Task: estimate the r²SCAN+rVV10//rev-vdW-DF2 result for the reaction MoO(C2H5)Cl3* + H* → MoOCl3* + C2H6* on Mo(110) (remark: this method puts whole depositions too far uphill).
Answer: ΔrE for separately adsorbed species -0.47 eV

Task: estimate the HSE06 on r²SCAN geometries result for an O atom (neighbours In at 2.15 Å (which has 6 O), In at 2.22 Å (6 O), Zn at 2.26 Å (3 O), In at 2.45 Å (5 O), In at 2.46 Å (6 O); 2.69 Å from the defect) at an O vacancy holding one H (charge 0; as H on metal; the missing O was bonded to 1 In and 2 Zn; nearest metals Zn at 1.3 Å, Zn at 2.1 Å, In at 2.1 Å, Ga at 3.1 Å and Zn at 3.7 Å) in InGaZnO4 in a low-density amorphous state at 5.53 g/cm³ (remark: not checked against measurements; a learned potential made the glass; it may ionize in a larger cell; this form is never the stable one in HSE06).
Answer: ¹⁷O a_iso -155 MHz, smallest-magnitude principal value of the ¹⁷O hyperfine tensor -137 MHz, principal value of A(¹⁷O) with the second-largest magnitude -138 MHz and largest-magnitude principal value of the ¹⁷O hyperfine tensor -190 MHz

Q: What does r²SCAN on r²SCAN+rVV10 geometries give for the reaction B-N + HF → B-F + H-N of one molecule with one B-N bond in amorphous sp²-bonded BN (at one 1.48 Å bond picked for a low transition state, with the attacked B bonded to 3 N, and the leaving N to 3 B at angles of 102° and 143° to the bond) (remark: barely checked against measurements; the glass is a bond-switching model; probably about 0.2 eV too low, to judge by coupled cluster on molecules; the highest of 2 saddles; the H passes by way of another atom)?
A: The ΔE‡ (relative to the separated gas molecule and glass) is -0.35 eV and the activation energy relative to the molecule's lowest-energy state next to the bond is 0.06 eV.

Q: What does r²SCAN+rVV10 give for the reaction Si-N + H2S → Si-SH + H-N of one molecule with one Si-N bond in amorphous Si44N62H26 (a model of SiN:H at 20 at.% H concentration) (at one 1.79 Å bond picked for a low transition state, with the attacked Si bonded to 1 H and 3 N, and the leaving N to 1 H and 2 Si at angles of 119° and 126° to the bond) (remark: barely checked against measurements; the glass is a bond-switching model; probably about 0.2 eV too low, to judge by coupled cluster on molecules)?
A: The activation energy relative to the molecule's lowest-energy state next to the bond is 0.42 eV.

Q: What does PBEsol + Landauer transport give for the fcc Cu(111) / L12 Al3Sc(111) junction (listed from the bottom up, matched at 16:3 surface cells, strained by up to 0.5%, each crystal's close-packed rows turned from the last one's by 30°) (remark: the same calculation in r2SCAN missed its lab check on sharp joins of pure metals; an idealized interface)?
A: The ASR (area-specific resistance) is 1.60 fΩ m², the average electron reflection coefficient, incident from the bottom Cu is 69.8 %, the averaged electron reflection probability from the overlying Al3Sc side is 37.8 % and the Landauer G/A is 0.3355 ×10¹⁵ S/m².

Q: What does DFT-r2SCAN give for a free-standing 0.74 nm thick (111) film of nickel monoaluminide (NiAl) (space group Pm-3m, cubic) (9 atomic layers, Al-terminated on both sides, ordered O adlayer of 7.1 atoms/nm² on the top surface) (remark: not checked against measurements)?
A: The surface binding energy per adsorbed O atom with respect to ½ O2 (negative if favourable, not ZPE-corrected) is -3.00 eV.

Q: What does DFT-r2SCAN give for a free-standing 2.96 nm thick (101) film of molybdenum disilicide (MoSi2) (space group I4/mmm, tetragonal) (atomic layers: 30, termination: Si on Mo (both surfaces), as-cut outer layer spacing: 0.99 Å, temperature: 300 K, current direction: [010], projection: atomic spheres)?
A: The fraction of the ballistic conductance carried by layer 13 from the top (Si) is 0.2 %, the fraction of the ballistic conductance carried by layer 14 from the top (Mo) is 3.4 % and the fraction of the ballistic conductance carried by layer 15 from the top (Si) is 0.2 %.

Task: estimate the ωB97M-V//r²SCAN+rVV10 result for the reaction SiH4(g) + H* → SiH3* + H2(g) (exchange with a surface group; the molecule's H atom bonds to the surface group's H atom, and the rest of the molecule stays on the surface) at a surface P atom on H-passivated In0.5Ga0.5P(001) with a 2×2 reconstruction (every dimer bearing a single H, lateral cell area of 1.28 nm²) (remark: not checked against measurements; one random arrangement of the alloy).
Answer: transition-state energy relative to the adsorbed state 2.05 eV, relative energy of the transition state (zero = separated reactants) 1.71 eV, energy barrier of the reverse surface reaction, from adsorbed products 1.54 eV and energetic span δE, max(Ej − Ei) with state j after state i, desorption included 2.05 eV

Q: What does r²SCAN+rVV10 give for the etch step (*Si)3Si• + HBr(g) → (*Si)3SiBr + H(g) (the dangling bond taking Br from HBr) on hydrogen-terminated silicon (111) with one Si-H bond per top-layer atom (cell area 1.15 nm²) (remark: its k-points omit Γ, so the gap may be too wide)?
A: The E_HOMO − E_vac of the slab before reaction is -5.06 eV, the lowest unoccupied orbital energy of the initial slab on the absolute vacuum scale is -3.96 eV and the top of the slab's occupied states relative to vacuum at the end of the step, with any evolved gas removed is -5.25 eV.

Q: What does scalar-relativistic LDA give for an isolated neutral Ni–Ru atom pair (lowest electronic state found, relative to the separated-atom limit) (remark: not checked against measurements)?
A: The pair potential V(r) at r = 0.3 Å is 7866.7 eV, the pair potential V(r) at r = 0.35 Å is 5282.2 eV, the pair potential V(r) at r = 0.4 Å is 3657.7 eV, the pair potential V(r) at r = 0.45 Å is 2607.8 eV, the pair potential V(r) at r = 0.5 Å is 1913.2 eV and the pair potential V(r) at r = 0.6 Å is 1015.4 eV.

Task: estimate the transition-state theory on r²SCAN+rVV10 result for the reaction aniline → NHPh* + H* (by N-H scission) on bare WC(0001), ending in W (0.88 nm² slab cell, gas phase at 10 Pa) (remark: this method missed its lab check on sticking probabilities).
Answer: Arrhenius activation energy for reaction from the adsorbed state (250 °C) 0.80 eV, log10 of the prefactor of the reaction from the adsorbed state in s⁻¹ at 250 °C 13.4, log10 of the surface reaction rate constant relative to the adsorbed state, k in s⁻¹, T = 250 °C 5.7, log kb (base 10, backward reaction, s⁻¹) at 250 °C 3.4 and log10 of the reactive sticking coefficient at 250 °C 0.0

Task: estimate the DFT-r2SCAN result for a Si dangling bond with back-bonds to two Si and one Ge near the interface between the HfO2/SiO2 bilayer and Si0.75Ge0.25(001) pseudomorphic to Si (0.4 Å into the Si0.75Ge0.25 from interface 1, the upper (001) face of Si0.75Ge0.25 against SiO2, total charge +1, reaction: Si-H + H on an anion → bare Si + H2) (remark: one path at one site in one model; the reactants have a lower arrangement; the same calculation in HSE06 missed its lab check).
Answer: Ea,fwd 1.05 eV and energy of the final state relative to the initial state 0.10 eV

Task: estimate the transition-state theory on rev-vdW-DF2//r²SCAN+rVV10 result for methoxo(methyl)bis(methylcyclopentadienyl)hafnium adsorbed on a full inhibitor layer of acetic acid (bound by AcOH + OH* → C2H3O2* + H2O; 6.7 per nm²) on amorphous HfO2 with 6.7 OH per nm² (1.19 nm² cell) (remark: not checked against measurements; one patch of a glass that a learned potential made; with estimated vibrations).
Answer: Arrhenius parameter Ea of molecular desorption at 250 °C 0.67 eV, log10(k_des/s⁻¹) for molecular desorption at 150 °C 10.8 and log10(k_des/s⁻¹) for molecular desorption at 250 °C 12.3

Q: What does DFT-HSE06 give for an O atom (bonded to 1 Si at 1.58 Å and 1 In at 1.98 Å with an angle of 153°; 2.7 Å from the defect's centre; 1.2 Å into the amorphous SiO2 from the interface) at an O vacancy (charge 0; 1.3 Å into the amorphous InGaZnO4 from the interface) in a stack of amorphous SiO2 on amorphous InGaZnO4 (remark: one small model of the interface; includes a wider rearrangement of the stack)?
A: The IAO partial charge on O in the ground state is -0.91 e.

Task: estimate the HSE06 on r²SCAN+rVV10 geometries result for Al0.75Sc0.25N constrained to the flat-layered hexagonal structure and containing 6.25% Ca on a cation basis plus compensating V_N on 2.08% of the N sublattice (fully relaxed, single Al33Sc12Ca3N47 SQS) (remark: not checked against measurements).
Answer: energy relative to the wurtzite-type (B4) structure 82.2 meV per formula unit

Q: What does LC-ωPBE-D3(BJ)/SMD//B3LYP-D4 with no outer waters give for the reaction [Pb(H2O)6]²⁺ + C2H3O2⁻ ⇌ [Pb(C2H3O2)(H2O)3]⁺ + 3 H2O in aqueous solution (ligand, in any protonation state: acetate) (remark: the same calculation in ωB97M-V/SMD missed its lab check; the method's mean absolute error on like measurements is 8.8 log units)?
A: The log K for binding at 25 °C is 10.5.

Task: estimate the optB88-vdW//rev-vdW-DF2 result for the reaction Ru(EtCp)2* → Ru(cyclo[C(CHCH3)CHCHCHCH])(EtCp)* + H* on Ru(0001) precovered with 5.0 O per nm² (supercell area of 1.59 nm²) (remark: the same calculation in rev-vdW-DF2 missed its lab check on clean surfaces' barriers; the barrier may be too high, as the path starts above the reactants' lowest state; any barrier to entering the layer is left out).
Answer: energy of the activated complex relative to the reactant in the gas phase -0.67 eV

Q: What does DFT-r2SCAN give for an O vacancy with one H inside, in amorphous InGaO (cation ratio In:Ga = 2:1) (defect charge +1, H bridging two In at 1.77 and 1.97 Å, H to nearest O 2.50 Å) (remark: a learned potential made the glass; this method's wavenumbers just missed their lab check)?
A: The ω_max of H (harmonic) is 1656 1/cm and the net Bader charge of H is -0.39 e.

Task: estimate the HSE06 on r²SCAN+rVV10 geometries result for t-HfO2:La (P42/nmc) with 6.25% La on the cation sublattice and 1.56% charge-compensating V_O on the O sublattice (fully relaxed, single Hf30La2O63 SQS) (remark: not checked against measurements; the tetragonal cell is distorted, and is tetragonal only on average).
Answer: calculated energy gap (counting any defect levels) 5.8 eV

Q: What does DFT-r2SCAN give for the 180° ferroelectric domain wall parallel to (010) in the polar orthorhombic (Pca2_1) phase of ZrO2 (tetragonal pattern unchanged across the wall, polar layers staggered by half a cell, nonpolar axes a and b strained by +1.5% and 0%, respectively) (remark: not checked against measurements)?
A: The EDW is 241.5 mJ/m², the barrier for the whole wall to move one step, with oxygen staying in its cation tetrahedron is 42.0 mJ/m² and the ΔP across the domain wall with O confined to its cation tetrahedron is 95.9 μC cm⁻².

Q: What does r²SCAN-D4/SMD//B3LYP-D4 with 12 explicit outer waters give for the aqueous half-reaction [MoOF4(H2O)] + e⁻ ⇌ [MoOF4(H2O)]⁻ (remark: the method's mean absolute error on like measurements is 0.30 V)?
A: The standard electrode potential vs SHE is 0.81 V.

Q: What does r²SCAN+rVV10 give for rock salt Al0.75Sc0.25N with Zn on 4.17% of the cation sites and O on 4.17% of the anion sites (stress-free, one quasi-random Al34Sc12Zn2N46O2 cell)?
A: The volume/cation is 18.27 Å³.

Q: What does r²SCAN+rVV10//rev-vdW-DF2 give for the reaction Rh(MeCp)* → Rh(cyclo[C(CH2)CHCHCHCH])* + H* on Rh(111) (remark: this method puts whole depositions too far uphill; the slab's lower magnetic state isn't used)?
A: The ΔrE for separately adsorbed species is -0.43 eV.

Task: estimate the PBEsol ΔSCF on HSE06 geometries result for a Si atom (bonded to 4 Si at 2.34 to 2.36 Å; 2.6 Å from the defect's centre; 7.8 Å into the Si from the interface) at interstitial H (charge -1; 8.1 Å into the Si from the interface) in a stack of Si3N4 on Si(001) (remark: atoms' shifts narrowly missed their lab check; one small model of the interface; the frozen core made Si's shifts 12% too large in test molecules).
Answer: ΔEB(Si 2p) referenced to the mean EB inside the Si without the defect -0.41 eV, Si 2p initial-state shift with respect to the average binding energy in the interior of the silicon without the defect -0.37 eV and total minus initial-state Si 2p binding energy shift, both relative to the interior average of the defect-free Si -0.04 eV